Compound	Case	Theory	Remark	Result
surface-bound CCHCHCHC on silicon-terminated Mo5Si3(110)	-	r²SCAN+rVV10//rev-vdW-DF2	the same calculation in rev-vdW-DF2 missed its lab check	formation energy relative to CH4(g) and H2(g) 6.26 eV
adsorbed SiFCH3 on Ru(0001)	-	optB88-vdW//rev-vdW-DF2	the same calculation in rev-vdW-DF2 missed its lab check	ΔE_f [CH4(g)/SiH4(g)/HF(g)/H2(g) reference] -2.44 eV
Rh(CH2CHCH2) adsorbed on Rh(111)	-	optB88-vdW//rev-vdW-DF2	the same calculation in rev-vdW-DF2 missed its lab check	E_f [reference phases: Rh(s), CH4(g), H2(g)] 2.99 eV
MoHCp adsorbed on Si-terminated Mo3Si(110)	-	RPBE//rev-vdW-DF2	the same calculation in rev-vdW-DF2 missed its lab check	E_f [reference phases: Mo(s), CH4(g), H2(g)] 5.38 eV
Mo(cyclo-CCHCHCHCH)(CO)2(NO) adsorbed on the Mo(111) surface	-	RPBE//rev-vdW-DF2	the same calculation in rev-vdW-DF2 missed its lab check	reaction energy of formation from solid molybdenum and the gases CH4, H2O, NH3 and H2 10.58 eV
MoO(OH)Cl adsorbed on Mo/N-terminated β-Mo2N(001)	-	RPBE//rev-vdW-DF2	the same calculation in rev-vdW-DF2 missed its lab check	formation energy referenced to solid Mo and gas-phase HCl, H2O and H2 -2.39 eV
SiCl2CH3/ScSi(010) (Sc/Si-terminated, axis convention c < a < b)	-	RPBE//rev-vdW-DF2	the same calculation in rev-vdW-DF2 missed its lab check; the program warned about an electronic state; some starts fell apart, so it may be short-lived	ΔE_f [CH4(g)/SiH4(g)/HCl(g)/H2(g) reference] -2.34 eV
an O vacancy near the interface of amorphous SiO2 on amorphous InGaZnO4 (model 2)	5.2 Å into the amorphous InGaZnO4 from interface 1, at a site bonded to 1 Ga + 1 In + 2 Zn, Fermi level at the VBM of amorphous InGaZnO4, against O2 molecules	r²SCAN	one site in one model; not checked against measurements	E_f (q = 0) 3.80 eV
adsorbed Si(CH3)3 on Ir(111)	-	rev-vdW-DF2	this method missed its lab check	ΔE_f (vs. CH4(g), SiH4(g), H2(g)) -0.72 eV
atomic P surface species on the Al-terminated (110) face of Al3Ta	-	rev-vdW-DF2	this method missed its lab check	formation energy relative to PH3(g) and H2(g) -0.92 eV
amorphous indium gallium zinc oxide (In:Ga:Zn = 1:3:2 in atomic ratio) with interstitial hydrogen	mean over 4 sites with 1 In + 1 Ga + 1 Zn around the hydroxyl's O, Fermi level at the conduction band minimum, against ½H2	HSE06	a learned potential made the glass; not checked against measurements	E_f (q = +1) -0.15 eV
O vacancy holding one H in amorphous Ga-Zn oxide (Ga:Zn = 5:1)	average over sites, Fermi energy at the conduction band bottom, with respect to ½O2 and ½H2	HSE06	a learned potential made the glass; not checked against measurements	E_f (q = +1) 4.13 eV; E_f (q = -1) 4.31 eV